First-principles data

monoclinic ZrO2 (space group P21/c), Ge on Zr's site, neutral; HSE06 hybrid DFT; 4th shortest Ge–O interatomic distance 1.93 angstrom; Ge–O stretching force constant for the 4th nearest O atom 4.4 eV/Å²; 5th shortest Ge–O interatomic distance 1.96 angstrom; Ge–O stretching force constant for the 5th nearest O atom 3.0 eV/Å²; 6th shortest Ge–O interatomic distance 2.23 angstrom; Ge–O stretching force constant for the 6th nearest O atom -4.6 eV/Å²